First-principles data

We ran RPBE on Ca diffusion in bulk fcc Rh (remark: the same calculation in r2SCAN missed its lab check) and found that its Q (formation + migration) is 2.91 eV.